Simulation summary

Crystal; Space group; Method; Result
Zn₂Rb₂O₃; C2/m; r²SCAN; "Rb 4p PDOS per atom integrated over occupied states 5.9; occupied Rb 4p band centre relative to the VBM -10.59 eV; Zn 3d PDOS per atom integrated over occupied states 9.9; occupied Zn 3d band centre relative to the VBM -5.03 eV; O 2p PDOS per atom integrated over occupied states 5.4; occupied O 2p band centre relative to the VBM -2.01 eV"
In₂Eu; P6₃/mmc; r²SCAN; "In 5p PDOS per atom integrated over occupied states 2.0; mean energy of the filled indium 5p states measured from the Fermi level -2.48 eV"
OsFr₂O₂F₄; C2/m; r²SCAN; "Os 5d PDOS per atom integrated over occupied states 5.1; occupied Os 5d band centre relative to the VBM -4.69 eV; O 2p PDOS per atom integrated over occupied states 4.7; occupied O 2p band centre relative to the VBM -3.46 eV; F 2p PDOS per atom integrated over occupied states 5.6; occupied F 2p band centre relative to the VBM -4.25 eV"
Ni₅Sc₂As₃; Cmc2₁; r²SCAN; "As 4p PDOS per atom integrated over occupied states 3.9; mean energy of the filled arsenic 4p states measured from the Fermi level -4.78 eV"
GaCe₃S₆; Cmc2₁; r²SCAN; "Ce 5d PDOS per atom integrated over occupied states 1.7; Ce 4f PDOS per atom integrated over occupied states 1.2; occupied Ce 4f band centre relative to the VBM -0.38 eV; Ga 4s PDOS per atom integrated over occupied states 0.9; occupied Ga 4s band centre relative to the VBM -8.83 eV; Ga 4p PDOS per atom integrated over occupied states 1.6"
UBa₂O₂N₂; I4/mmm; r²SCAN; "Ba 5p PDOS per atom integrated over occupied states 5.9; occupied Ba 5p band centre relative to the VBM -12.55 eV; U 6d PDOS per atom integrated over occupied states 1.9; occupied U 6d band centre relative to the VBM -3.57 eV; U 5f PDOS per atom integrated over occupied states 2.7; occupied U 5f band centre relative to the VBM -2.20 eV"
InFe₂Zr₆; Immm; r²SCAN; "In 5p PDOS per atom integrated over occupied states 2.6; mean energy of the filled indium 5p states measured from the Fermi level -2.25 eV"
ZnHgTe₂; P4̄m2; r2SCAN+rVV10; "Hg 5d PDOS per atom integrated over occupied states 10; occupied Hg 5d band centre relative to the VBM -7.02 eV; Zn 3d PDOS per atom integrated over occupied states 10; occupied Zn 3d band centre relative to the VBM -7.15 eV; Te 5s PDOS per atom integrated over occupied states 1.9; occupied Te 5s band centre relative to the VBM -11.35 eV"
CsCdS₃C₃N₃; P2₁/c; r²SCAN; "N 2p PDOS per atom integrated over occupied states 3.8; occupied N 2p band centre relative to the VBM -3.21 eV; S 3p PDOS per atom integrated over occupied states 4.3; occupied S 3p band centre relative to the VBM -2.00 eV"
Rh₃PdK₃O₈; R3̄m; r²SCAN; "K 3p PDOS per atom integrated over occupied states 5.9; occupied K 3p band centre relative to the VBM -13.87 eV; Pd 4d PDOS per atom integrated over occupied states 8.0; occupied Pd 4d band centre relative to the VBM -4.41 eV; Rh 4d PDOS per atom integrated over occupied states 7.3; occupied Rh 4d band centre relative to the VBM -2.32 eV"
WY₂Ba₃O₉; Immm; r²SCAN; "O 2p PDOS per atom integrated over occupied states 5.1; occupied O 2p band centre relative to the VBM -2.28 eV"
Ca2InAlO5; Cmc21; r²SCAN; "In 5s PDOS per atom integrated over occupied states 0.6; occupied In 5s band centre relative to the VBM -4.78 eV; In 5p PDOS per atom integrated over occupied states 0.8; occupied In 5p band centre relative to the VBM -2.85 eV; Al 3p PDOS per atom integrated over occupied states 0.7; occupied Al 3p band centre relative to the VBM -3.36 eV"
TlRhUS3; Cmcm; r²SCAN; "Tl 6s PDOS per atom integrated over occupied states 1.9; mean energy of the filled thallium 6s states measured from the Fermi level -5.06 eV; Tl 6p PDOS per atom integrated over occupied states 0.9; Rh 4d PDOS per atom integrated over occupied states 8.1; mean energy of the filled rhodium 4d states measured from the Fermi level -2.45 eV; U 6d PDOS per atom integrated over occupied states 2.7"
Ga₂Hf₄CN; P3̄m1; r²SCAN; "Hf 5d PDOS per atom integrated over occupied states 2.8; mean energy of the filled hafnium 5d states measured from the Fermi level -3.03 eV; Ga 4s PDOS per atom integrated over occupied states 1.2; mean energy of the filled gallium 4s states measured from the Fermi level -6.26 eV; Ga 4p PDOS per atom integrated over occupied states 2.2; mean energy of the filled gallium 4p states measured from the Fermi level -2.56 eV"
Mo₃Sr₄LiO₁₂; Im3̄m; r2SCAN+U; "Mo 4d PDOS per atom integrated over occupied states 3.6; occupied Mo 4d band centre relative to the VBM -4.93 eV; O 2p PDOS per atom integrated over occupied states 5.0; occupied O 2p band centre relative to the VBM -3.55 eV"
Sn₈NiLa₄; Pmm2; r²SCAN; "Sn 5s PDOS per atom integrated over occupied states 1.4; mean energy of the filled tin 5s states measured from the Fermi level -7.02 eV; Sn 5p PDOS per atom integrated over occupied states 2.6; mean energy of the filled tin 5p states measured from the Fermi level -2.11 eV"
La₈PSe₄S₃; R3̄m; r2SCAN+rVV10; "La 5d PDOS per atom integrated over occupied states 2.1; La 4f PDOS per atom integrated over occupied states 0.2; mean energy of the filled lanthanum 4f states measured from the Fermi level -2.42 eV; P 3p PDOS per atom integrated over occupied states 3.7; mean energy of the filled phosphorus 3p states measured from the Fermi level -2.85 eV; Se 4p PDOS per atom integrated over occupied states 4.5"
C₈H₁₄O₂N₂; P1̄; r2SCAN+rVV10; "C 2p PDOS per atom integrated over occupied states 2.7; occupied C 2p band centre relative to the VBM -4.62 eV; H 1s PDOS per atom integrated over occupied states 0.6; occupied H 1s band centre relative to the VBM -4.67 eV; O 2p PDOS per atom integrated over occupied states 4.7; occupied O 2p band centre relative to the VBM -2.70 eV"
CaZn; Cmcm; r²SCAN; "Zn 3d PDOS per atom integrated over occupied states 10; mean energy of the filled zinc 3d states measured from the Fermi level -7.34 eV"
IrNi; Pmma; r²SCAN; "Ni 3d PDOS per atom integrated over occupied states 8.7; mean energy of the filled nickel 3d states measured from the Fermi level -2.20 eV; Ir 5d PDOS per atom integrated over occupied states 7.9; mean energy of the filled iridium 5d states measured from the Fermi level -3.81 eV"
SnAg₉Mg₂; P4/mmm; r²SCAN; "Ag 4d PDOS per atom integrated over occupied states 9.9; mean energy of the filled silver 4d states measured from the Fermi level -5.07 eV; Sn 5s PDOS per atom integrated over occupied states 1.7; mean energy of the filled tin 5s states measured from the Fermi level -7.39 eV; Sn 5p PDOS per atom integrated over occupied states 3.3; mean energy of the filled tin 5p states measured from the Fermi level -3.19 eV"
Pt₅RuNi₆; Immm; r²SCAN; "Ni 3d PDOS per atom integrated over occupied states 8.7; mean energy of the filled nickel 3d states measured from the Fermi level -2.08 eV; Ru 4d PDOS per atom integrated over occupied states 7.3; mean energy of the filled ruthenium 4d states measured from the Fermi level -2.85 eV; Pt 5d PDOS per atom integrated over occupied states 9.0; mean energy of the filled platinum 5d states measured from the Fermi level -3.70 eV"
magnesium fluoride (MgF₂); Imma; r²SCAN; "F 2p PDOS per atom integrated over occupied states 5.9; occupied F 2p band centre relative to the VBM -1.15 eV"
tin monosulfide (SnS); I4/m; r2SCAN+rVV10; "Sn 5s PDOS per atom integrated over occupied states 1.8; occupied Sn 5s band centre relative to the VBM -5.64 eV; Sn 5p PDOS per atom integrated over occupied states 1.8; S 3p PDOS per atom integrated over occupied states 4.6; occupied S 3p band centre relative to the VBM -3.02 eV"
Yb₃NdS₆; P2₁/m; r2SCAN+rVV10; "Nd 5d PDOS per atom integrated over occupied states 1.8; Yb 5d PDOS per atom integrated over occupied states 1.9; Yb 4f PDOS per atom integrated over occupied states 13.3; mean energy of the filled ytterbium 4f states measured from the Fermi level -1.63 eV; S 3p PDOS per atom integrated over occupied states 4.6; mean energy of the filled sulfur 3p states measured from the Fermi level -2.04 eV"
Co₃K₂S₄; Fmmm; r²SCAN; "K 3p PDOS per atom integrated over occupied states 6.0; occupied K 3p band centre relative to the VBM -14.17 eV; Co 3d PDOS per atom integrated over occupied states 7.7; occupied Co 3d band centre relative to the VBM -1.42 eV; S 3p PDOS per atom integrated over occupied states 4.7; occupied S 3p band centre relative to the VBM -3.69 eV"
GaTl₄Br₅; I4/mmm; r2SCAN+rVV10; "Tl 6s PDOS per atom integrated over occupied states 1.9; occupied Tl 6s band centre relative to the VBM -4.11 eV; Tl 6p PDOS per atom integrated over occupied states 0.8; Ga 4s PDOS per atom integrated over occupied states 1.9; occupied Ga 4s band centre relative to the VBM -3.38 eV; Ga 4p PDOS per atom integrated over occupied states 0.9"
ZnAgRbCl₄; P2₁/m; r2SCAN+rVV10; "Cl 3p PDOS per atom integrated over occupied states 5.7; occupied Cl 3p band centre relative to the VBM -2.32 eV"
Ni₂MgGe; P6₃/mmc; r²SCAN; "Ni 3d PDOS per atom integrated over occupied states 9.0; mean energy of the filled nickel 3d states measured from the Fermi level -1.90 eV; Ge 4s PDOS per atom integrated over occupied states 1.6; mean energy of the filled germanium 4s states measured from the Fermi level -9.46 eV; Ge 4p PDOS per atom integrated over occupied states 3.4; mean energy of the filled germanium 4p states measured from the Fermi level -4.02 eV"
AcBaON; Pca2₁; r2SCAN+rVV10; "Ba 5p PDOS per atom integrated over occupied states 5.8; occupied Ba 5p band centre relative to the VBM -12.64 eV; Ac 6d PDOS per atom integrated over occupied states 1.5; occupied Ac 6d band centre relative to the VBM -1.91 eV; Ac 5f PDOS per atom integrated over occupied states 0.4; occupied Ac 5f band centre relative to the VBM -1.92 eV"
Ga4GeSb2Te; I-42m; r2SCAN+rVV10; "Ga 4s PDOS per atom integrated over occupied states 1.1; occupied Ga 4s band centre relative to the VBM -6.86 eV; Ga 4p PDOS per atom integrated over occupied states 2.0; Ge 4s PDOS per atom integrated over occupied states 1.2; occupied Ge 4s band centre relative to the VBM -8.81 eV; Ge 4p PDOS per atom integrated over occupied states 2.9"
Sr2CuTaO6; C2/m; r²SCAN; "Cu 3d PDOS per atom integrated over occupied states 9.0; occupied Cu 3d band centre relative to the VBM -2.93 eV; Ta 5d PDOS per atom integrated over occupied states 2.4; occupied Ta 5d band centre relative to the VBM -3.66 eV; O 2p PDOS per atom integrated over occupied states 5.1; occupied O 2p band centre relative to the VBM -2.27 eV"